{"formula": "AlBAsSb", "sg": "Pmm2", "case": "-1% biaxial strain in the (001) plane", "xc": "PET-MAD-S 1.6 (machine-learned potential)", "volume per atom [Å³ per atom]": 20.3}